Calculations on CsFe(SO4)2 in P-3, No. 147 with the filling of voids (a learned potential's choice of filling) yield a number of Li atoms inserted per formula unit of 1.